{"formula": "CsPbFBr₂", "sg": "P4/mmm", "xc": "MACE-MPA-0+D3(BJ) (machine-learned potential)", "volume [Å³/atom]": 35.5}
{"formula": "Cs2Au2Br5Cl", "sg": "Fmm2", "xc": "PET-OMat-S (machine-learned potential)", "remark": "without LO-TO splitting", "top optical phonon [cm-1]": 289}